When Ni4Ag3 intermetallic (I4/mmm) is calculated with MACE-MPA-0 (machine-learned potential), the volume is 14.0 Å³/atom. We ran HISS on Ge substituting for S in 1T-NbS2 (P-3m1) (1 in 18) and found that its density of states within about 0.4 eV of the Fermi level is 0.409 states/eV per atom. When Zr2WCrMo2 intermetallic (C2/m) is calculated with rSCAN, the density of states within about 0.4 eV of the Fermi level is 0.611 states/eV per atom. We ran HSE06 on an O(i)^{0} center in yttrium nickel oxide (Y2Ni2O7) (Fd-3m) (vs. pure elements, 44 atoms/cell) (remark: doubtful: it includes the strain energy of another functional's geometry) and found that its formation energy is 2.02 eV. We ran OFR2 on CoAl5 intermetallic (I4/mcm) and found that its density of states within about 0.4 eV of the Fermi level is 0.316 states/eV per atom. When RhAsS (Pmn21) is calculated with HSE06 (remark: doubtful: it includes the strain energy of another functional's geometry), the formation energy is -0.83 eV/atom. When a neutral Ag-on-Mg antisite (next to 6 Ag and 2 Mg) in Mg4Ag3 (R-3) (28-atom cell) is calculated with PBEsol (remark: doubtful), the density of states within about 0.4 eV of the Fermi level is 0.310 states/eV per atom. When a V(Ti)^{0} center in barium titanium iron oxide (Ba2TiFeO6) (Fm-3m) (periodic cell with 40 atoms) is calculated with PBEsol, the density of states within about 0.4 eV of the Fermi level is 0.388 states/eV per atom and the spin polarisation near the Fermi level is 15.53 %. We ran r2SCAN on the (010) face of indium zirconium telluride (In2ZrTe3) (C2/m) (19.2 Å thick film) and found that its surface energy is 0.49 J/m2. When a V(In)^{0} center (site 2 of 2) in indium gallium aluminum phosphide (In2GaAl3P6) (P3m1) (periodic cell with 36 atoms) is calculated with LDA, the largest spin moment on one atom is 0.243 μB. We ran BLYP on Fe3Pt2Ni intermetallic (C2/m) and found that its density of states within about 0.2 eV of the Fermi level is 0.677 states/eV per atom, its spin polarisation near the Fermi level is -54.62 % and its largest spin moment on one atom is 2.803 μB. When a Fe(W) center in WAl5 intermetallic (P6322) (substituted fraction x = 1/6) is calculated with HSE06, the density of states within about 0.4 eV of the Fermi level is 0.178 states/eV per atom. When Ca4CdHg3Ge4 (I-42m) is calculated with LAK, the density of states within about 0.4 eV of the Fermi level is 0.242 states/eV per atom. We ran r2SCAN on cerium tin sulfide (CeSn3S8) (Pm-3m) and found that its formation energy is -0.38 eV/atom. We ran r2SCAN on zirconium molybdenum vanadium silicide (Zr3MoV2Si3) (Amm2) and found that its density of states within about 0.4 eV of the Fermi level is 0.669 states/eV per atom, its spin polarisation near the Fermi level is 18.66 % and its largest spin moment on one atom is 1.707 μB. When a Ge(C) center in niobium carbide (Nb2C) (P-3m1) (substituted fraction x = 1/9) is calculated with r2SCAN, the lattice constant a is 3.180 Å, the lattice constant c is 5.010 Å, the mean distance from the doped site to its 6 nearest neighbours is 2.404 Å and the change in volume per atom is 3.660 %. When TiNb2Al2 intermetallic (P4/mbm) is calculated with PBEsol, the density of states within about 0.4 eV of the Fermi level is 0.774 states/eV per atom. When NbW2 intermetallic (P21/m) is calculated with PET-OMAD-S (machine-learned potential), the shear modulus (Hill average) is 90.41 GPa, the Young's modulus (Hill average) is 241.2 GPa, the Poisson's ratio (Hill average) is 0.334, the longitudinal speed of sound in a polycrystal is 4.813 km/s, the transverse speed of sound in a polycrystal is 2.402 km/s and the elastic Debye temperature is 316.6 K. When Ni6Zn2N (Fm-3m) is calculated with PET-OMat-S (machine-learned potential), the bulk modulus is 176 GPa. We ran r2SCAN+SOC on the (110) face of yttrium niobium nitride (Y4NbN5) (I4) (15.8 Å thick film) (remark: doubtful: it includes the strain energy of another functional's geometry) and found that its surface energy is 1.82 J/m2. We ran r2SCAN+D3(BJ) on a nanosheet of Nb3TeCl7 (P-3m1) (1 ML) and found that its mean electron effective mass is 2.29 m_e. When Fe4Ni3Pt3Cu2 intermetallic (I4/mmm) is calculated with PBEsol, the formation energy is -0.13 eV/atom. We ran PBEsol on the (110) surface of RuPdZnGa (F-43m) (6.4 Å film) and found that its work function is 4.88 eV. We ran LDA on a V(Co)^{0} center in filled skutterudite Co4SnSb12 (periodic cell with 34 atoms) and found that its density of states within about 0.4 eV of the Fermi level is 0.408 states/eV per atom.